{"formula": "V2WCr intermetallic", "sg": "Fm-3m", "xc": "r²SCAN", "mean Bader charge on vanadium atoms [e]": 0.63, "mean Bader charge on tungsten atoms [e]": -1.22, "mean Bader charge on chromium atoms [e]": -0.04}
{"formula": "Ti4Mn3Ga intermetallic", "sg": "Pmmm", "xc": "r²SCAN", "crystal density [g/cm^3]": 6.12}
{"formula": "SrNi4As3 (strontium nickel arsenide)", "sg": "P4/mmm", "xc": "r²SCAN", "free-carrier plasma energy without interband screening [eV]": 4.25, "lowest of the three principal unscreened plasma energies [eV]": 1.90, "lowest bulk plasmon energy [eV]": 15.91, "LSPR quality factor −ε′/ε″ (λ = 633 nm)": 0.70, "solar absorptance of an opaque sample [%]": 40, "fraction of daylight transmitted by a 10-nm-thick film [%]": 46}
{"formula": "La3CoGaS7 (lanthanum cobalt gallium sulfide)", "sg": "P63", "xc": "r²SCAN", "mean Bader charge on lanthanum atoms [e]": 1.96, "mean Bader charge on cobalt atoms [e]": 0.96, "mean Bader charge on gallium atoms [e]": 1.31, "mean Bader charge on sulfur atoms [e]": -1.16}
{"formula": "Sr8Pd5Pt intermetallic", "sg": "I-4", "xc": "r²SCAN", "mean Bader charge on strontium atoms [e]": 1.28, "mean Bader charge on palladium atoms [e]": -1.67, "mean Bader charge on platinum atoms [e]": -1.88}
{"formula": "Pd6BAs2", "sg": "P21/c", "xc": "r²SCAN", "PDOS(EF) of palladium 4d orbitals per eV per atom of Pd": 0.27, "PDOS(EF) of boron 2p orbitals per eV per atom of B": 0.19, "PDOS(EF) of arsenic 4s orbitals per eV per atom of As": 0.11, "PDOS(EF) of arsenic 4p orbitals per eV per atom of As": 0.46}
{"formula": "Hf3TaNi2 intermetallic", "sg": "Fmm2", "xc": "r²SCAN", "L* value": 82, "CIELAB a*": 0.00, "CIE 1976 b* coordinate": 6, "C*": 6}
{"formula": "PdPt2Cu intermetallic", "sg": "Imma", "xc": "r²SCAN", "imaginary part of the dielectric constant due to interband transitions at 0.5 eV": 127, "imaginary part of the dielectric constant due to interband transitions at 0.75 eV": 59, "imaginary part of the dielectric constant due to interband transitions at 1 eV": 37, "imaginary part of the dielectric constant due to interband transitions at 1.25 eV": 27, "imaginary part of the dielectric constant due to interband transitions at 1.5 eV": 23, "imaginary part of the dielectric constant due to interband transitions at 2 eV": 17}
{"formula": "VPd5Au6 intermetallic", "sg": "Cmmm", "xc": "r²SCAN", "average volume per atom [Å^3/atom]": 16}
{"formula": "Pt3TeS8", "sg": "R-3m", "xc": "r²SCAN+rVV10", "mean energy of the filled sulfur 3p states measured from the valence band edge [eV]": -3.98}
{"formula": "BaYAuTe3", "sg": "P21/m", "xc": "r²SCAN+rVV10 shifted to the HSE06 gap", "index of refraction along b at a wavelength of 589 nm": 3.31, "n (λ = 589 nm, E at 35° to a)": 3.31, "n (λ = 589 nm, E at 50° to c)": 3.47}
{"formula": "Ra2Fe2OSe2F2", "sg": "I4/mmm", "xc": "r²SCAN shifted to the HSE06 gap", "E_onset (direct absorption, α = 1/μm) [eV]": 3.30, "theoretical absorption onset energy minus bandgap [eV]": 0.18, "E_onset (direct absorption, α = 10/μm) [eV]": 3.88, "α_dir(589 nm) [per μm]": 0.00, "photovoltaic efficiency limit of a 0.5 μm film from direct optical transitions [%]": 1.8}
{"formula": "In3GaTe4 (indium gallium telluride)", "sg": "I-42m", "xc": "r²SCAN+rVV10", "450 nm reflectance [%]": 52, "550 nm reflectance [%]": 46, "633 nm reflectance [%]": 43, "650 nm reflectance [%]": 42}
{"formula": "ZnMn2GaO6 (zinc manganese gallium oxide)", "sg": "P1", "xc": "r²SCAN+U", "300 K effective density of valence-band states NV [per cm³]": 2.2e+19, "VB1–VB2 splitting in the spin channel of the VBM [eV]": 1.19, "energy offset to the valence-band maximum of the other spin channel [eV]": 1.19}
{"formula": "C9H9N3O6", "sg": "P-1", "xc": "r²SCAN+rVV10", "C–H nearest-neighbor distance [Å]": 1.08, "C–O nearest-neighbor distance [Å]": 1.21, "O–N nearest-neighbor distance [Å]": 1.22, "C–N nearest-neighbor distance [Å]": 1.30, "C–C nearest-neighbor distance [Å]": 1.34}
{"formula": "ScIrAl2 intermetallic", "sg": "Cmcm", "xc": "r²SCAN", "magnitude of the Al quadrupole coupling constant [MHz]": 7.51, "highest pure quadrupole resonance frequency of aluminum [MHz]": 2.22}